DFT results

Crystal & Space group & System & Theory & Result \\
\hline
InSiTe$_3$ & #162 & Va$_\text{Te}$ & r²SCAN+rVV10 with HSE06 band edges & zero phonon line (electron capture at charge +1) 0.69 eV; relaxation energy (electron capture at charge +1) 0.46 eV; mean phonon energy (electron capture at charge +1) 21 meV; lower bound on the Huang Rhys factor (electron capture at charge +1) 22.0; classical barrier to nonradiative capture (electron capture at charge +1) 0.03 eV \\
(110)-oriented ZnInAlO$_4$ surface & #63 & ZnAl termination above O & r2SCAN & surface energy 1.16 J/m2 \\
1T-PtSe$_2$ & #164 & Va$_\text{Se}$ (q = 0), Se-rich conditions & r²SCAN+rVV10 & unrelaxed formation energy 2.25 eV; change of net moment 0.0 μB \\
K2NaMnO4 & Fddd & (001) surface, ending in K over Na & r²SCAN+U & tensile surface stress averaged over directions 0.0 N/m \\